First-principles data

hafnium vanadium oxide HfVO₄ [C2/m] | Boltzmann equation in the hybrid HSE06 | coherence (tunnelling) conductivity normalised to total κL at 300 K (HSE06 + BTE): 4.61 % | mean ratio of phonon linewidth to phonon frequency at 300 K from the Boltzmann equation with HSE06 force constants: 2.21 %
calcium hafnium nitride CaHfN₂ [R3̄m] | Boltzmann equation in the hybrid HSE06 | coherence (tunnelling) conductivity normalised to total κL at 300 K (HSE06 + BTE): 1.33 % | highest-to-lowest directional ratio of lattice thermal conductivity κl at 300 K obtained by solving the BTE with HSE06: 1.69 | HSE06 Boltzmann-transport lattice thermal conductivity κl along the poorest-conducting direction at 300 K: 10.45 W m⁻¹ K⁻¹ | mean ratio of phonon linewidth to phonon frequency at 300 K from the Boltzmann equation with HSE06 force constants: 2.03 % | orientation-averaged phonon thermal conductivity at 300 K calculated with the HSE06 hybrid functional: 15.2 W m⁻¹ K⁻¹
Cu₂HgSiTe₃Se [Cm] | Boltzmann equation in the hybrid HSE06 | coherence (tunnelling) conductivity normalised to total κL at 300 K (HSE06 + BTE): 5.36 % | highest-to-lowest directional ratio of lattice thermal conductivity κl at 300 K obtained by solving the BTE with HSE06: 1.18 | HSE06 Boltzmann-transport lattice thermal conductivity κl along the poorest-conducting direction at 300 K: 1.50 W m⁻¹ K⁻¹ | mean ratio of phonon linewidth to phonon frequency at 300 K from the Boltzmann equation with HSE06 force constants: 3.32 % | orientation-averaged phonon thermal conductivity at 300 K calculated with the HSE06 hybrid functional: 1.64 W m⁻¹ K⁻¹
CaZnSi3O8 [P-1] | Boltzmann equation in the hybrid HSE06 | coherence (tunnelling) conductivity normalised to total κL at 300 K (HSE06 + BTE): 13.95 % | highest-to-lowest directional ratio of lattice thermal conductivity κl at 300 K obtained by solving the BTE with HSE06: 1.60 | κL along the lowest-κL direction (HSE06, 300 K): 2.60 W m⁻¹ K⁻¹ | mean ratio of phonon linewidth to phonon frequency at 300 K from the Boltzmann equation with HSE06 force constants: 2.60 % | average κL at 300 K (HSE06, BTE): 3.33 W m⁻¹ K⁻¹
baddeleyite-type NbON [P21/c] | Boltzmann equation in the hybrid HSE06 | coherence (tunnelling) conductivity normalised to total κL at 300 K (HSE06 + BTE): 1.85 % | highest-to-lowest directional ratio of lattice thermal conductivity κl at 300 K obtained by solving the BTE with HSE06: 1.07 | HSE06 Boltzmann-transport lattice thermal conductivity κl along the poorest-conducting direction at 300 K: 19.73 W m⁻¹ K⁻¹ | mean ratio of phonon linewidth to phonon frequency at 300 K from the Boltzmann equation with HSE06 force constants: 0.99 % | average κL at 300 K (HSE06, BTE): 20.56 W m⁻¹ K⁻¹ | HSE06 mean lattice thermal conductivity κ_lat at 300 K including boundary scattering in 20 nm grains: 7.46 W m⁻¹ K⁻¹
strontium copper fluoride SrCuF₄ [I4/mcm] | Boltzmann equation in the hybrid HSE06 | coherence (tunnelling) conductivity normalised to total κL at 300 K (HSE06 + BTE): 9.47 % | mean ratio of phonon linewidth to phonon frequency at 300 K from the Boltzmann equation with HSE06 force constants: 3.69 %
fergusonite gadolinium niobate | Boltzmann equation in the hybrid HSE06 | coherence (tunnelling) conductivity normalised to total κL at 300 K (HSE06 + BTE): 9.55 % | mean ratio of phonon linewidth to phonon frequency at 300 K from the Boltzmann equation with HSE06 force constants: 2.58 %
Y2HfO5 [Cmcm] | Boltzmann equation in the hybrid HSE06 | coherence (tunnelling) conductivity normalised to total κL at 300 K (HSE06 + BTE): 3.08 % | highest-to-lowest directional ratio of lattice thermal conductivity κl at 300 K obtained by solving the BTE with HSE06: 1.58 | HSE06 Boltzmann-transport lattice thermal conductivity κl along the poorest-conducting direction at 300 K: 8.10 W m⁻¹ K⁻¹ | HSE06 average phonon linewidth-to-frequency ratio at 300 K: 1.6 % | orientation-averaged phonon thermal conductivity at 300 K calculated with the HSE06 hybrid functional: 10.96 W m⁻¹ K⁻¹